First-principles data

crystal; method; areal energy density of the interface [J/m2]
PdCoO2 on Ge(001); r2SCAN meta-GGA; -1.62
Nb3In on Si(001); r2SCAN meta-GGA; 0.31